{"formula": "Ca2PbI6", "sg": "P-31m", "case": "neutral I vacancy, 27-atom cell", "xc": "HSE06+D3(BJ)", "computed max. energy gap near EF [eV]": 2.000, "computed ε(lowest unoccupied) − ε(highest occupied) [eV]": 1.345, "total spin magnetic moment of the cell [μB]": 1, "maximum spin magnetic moment on a single atom [μB]": 0.352}
{"formula": "ScGeSb3Te7", "sg": "P3m1, #156", "case": "neutral Ge on the Te site (Ge_Te) (site 2 of 7), 36-atom supercell", "xc": "HSE06 hybrid DFT", "computed ε(lowest unoccupied) − ε(highest occupied) [eV]": 0.000, "total spin magnetic moment of the cell [μB]": 0.000, "maximum spin magnetic moment on a single atom [μB]": 0.000}
{"formula": "Ag2Au2Sr", "sg": "I4/mmm, #139", "xc": "TM", "density of electronic states g(E) within roughly 0.4 eV on either side of the Fermi level [states/eV per atom]": 0.349}
{"formula": "Bi6AuPd3Sb2", "sg": "R-3, #148", "case": "Hg-for-Au substitution (Hg_Au), 1 out of 4", "xc": "r2SCAN meta-GGA", "density of electronic states g(E) within roughly 0.4 eV on either side of the Fermi level [states/eV per atom]": 0.427}